First-principles data

r2SCAN run on tetragonal ReCsO4 (I41/amd), (001) surface, d_slab = 14.7 Å finished: ionization energy = 7.69 eV
r2SCAN run on CsScCdCl6 (cesium scandium cadmium chloride) (P312), (11-20) surface, d_slab = 10.0 Å finished: ionization energy = 7.63 eV
PBEsol run on stannite CdCu2GeSe4 (I-42m), (100) surface, d_slab = 8.6 Å finished: ionization energy = 5.49 eV
HSE06 run on Ti2V2GaS8 (titanium vanadium gallium sulfide) (Imm2), (110) surface, d_slab = 9.7 Å finished: ionization energy = 5.92 eV
PBEsol run on Rb2SiH5F (I4mm), (100) surface, d_slab = 8.6 Å finished: ionization energy = 4.35 eV
HSE06 run on NaBeP (sodium beryllium phosphide) (P63/mmc), (11-20) surface, d_slab = 9.2 Å finished: ionization energy = 5.10 eV
PBEsol run on Ca2MgWN4 (calcium magnesium tungsten nitride) (Pmn21), (010) surface, d_slab = 12.8 Å finished: ionization energy = 3.08 eV
r2SCAN run on TiGa2F8 (titanium gallium fluoride) (C2/m), (010) surface, d_slab = 10.3 Å finished: ionization energy = 6.89 eV
HLE17 run on AlB2PAs2 (Imm2), (100) surface, d_slab = 3.5 Å finished: ionization energy = 6.81 eV
PBEsol run on wolframite-type NbGaO4, (001) surface, d_slab = 7.4 Å finished: ionization energy = 6.77 eV
r²SCAN+D3(BJ) run on Mg2V2O7 (magnesium vanadium oxide) (C2/m), (110) surface, d_slab = 5.0 Å finished: ionization energy = 7.86 eV
optB88-vdW run on BaAgSbSe3 (P21/m), (010) surface, 8.5 Å film finished: ionization energy = 4.47 eV
LDA run on Ag2CdGeSe3Te (Cm), (010) surface, 12.6 Å film finished: ionization energy = 5.68 eV
HISS+SOC run on intermetallic RbK2Bi (P-6m2), (11-20) surface, d_slab = 15.4 Å (remark: doubtful: the k-mesh, or the interpolation on it, may be too coarse) finished: ionization energy = 2.67 eV
rev-vdW-DF2 run on WMoS4 (tungsten molybdenum sulfide) (Pc), 2D form, 1L nanosheet finished: ionization energy = 6.03 eV
HISS run on Li2PtF6 (P42/mnm), (100) surface, 7.0 Å film finished: ionization energy = 9.57 eV
HSE06 run on Sr2SeBr2, Te substituting for Br in a sheet, 1 in 14 finished: ionization energy = 6.81 eV
PBEsol+D3 run on BaHOBr (Pnma), (010) surface, d_slab = 6.5 Å finished: ionization energy = 5.73 eV
HSE12 run on KMnF3 (potassium manganese fluoride), (100) slab, thickness ≈ 9 Å, Br substituted for the outermost F finished: ionization energy = 7.65 eV
HSE06 run on AlIn4P2Sb3 (Imm2), (010) surface, d_slab = 6.6 Å finished: ionization energy = 4.83 eV
TASK run on Pb4SSe3 (P21/m), (100) surface, d_slab = 8.6 Å finished: ionization energy = 4.64 eV
HSEsol run on In2TeSe (P-3m1), 2D form, 1L nanosheet (remark: doubtful) finished: ionization energy = 5.90 eV
HSE06 run on AuCsSe2S (C2/c), (001) surface, d_slab = 10.6 Å finished: ionization energy = 5.44 eV
MGGAC run on SrCuAs (strontium copper arsenide) (P63/mmc), (11-20) surface, d_slab = 8.4 Å finished: ionization energy = 3.53 eV
optB86b-vdW run on SrSnS2 (strontium tin sulfide) (Pmn21), (110) surface, d_slab = 11.7 Å finished: ionization energy = 3.36 eV
v2-sregTM run on RbO2F2 (C2/m), (010) surface, 8.8 Å film finished: ionization energy = 6.14 eV
LDA run on PbMn2Br6, sheet finished: ionization energy = 6.57 eV
HSE12 run on KCl2 (potassium chloride) (C2/m), (010) surface, d_slab = 6.5 Å finished: ionization energy = 6.76 eV
r2SCAN run on ZrP2O7 (Pnnm), (001) surface, d_slab = 8.2 Å finished: ionization energy = 7.53 eV
HISS+SOC run on CdLiBO3 (P-1), (001) surface, d_slab = 11.0 Å finished: ionization energy = 7.53 eV
HISS run on WSTe, sheet finished: ionization energy = 5.45 eV
r²SCAN+SOC run on MgZrSb2 (magnesium zirconium antimonide) (P-3m1), (10-10) surface, d_slab = 7.1 Å finished: ionization energy = 4.71 eV